| compound | symmetry | case | theory | remark | ρ_res [uOhm cm] | ratio of residual resistivity ρ0 to defect content [μΩ cm per % of sites] |
|---|---|---|---|---|---|---|
| Ir | Fm-3m | random distribution of Mg on the Ir sublattice, mean over directions with stationary atoms, 5.8 defects for every 100 sites of the host lattice | r2SCAN + Kubo-Greenwood on PBEsol geometries | spin-orbit coupling, which is left out, would probably raise it | 24.9 | 4.3 |
| Ta | Im-3m | random distribution of Ir on the Ta sublattice, mean over directions with stationary atoms, 3.0 defects for every 100 sites of the host lattice | r2SCAN + Kubo-Greenwood on PBEsol geometries | - | 6.3 | 2.1 |
| Ru | P63/mmc | random distribution of Ar on the Ru sublattice, mean over directions with stationary atoms, 6.2 defects for every 100 sites of the host lattice | LDA + Kubo-Greenwood on PBEsol geometries | - | 54.9 | 8.8 |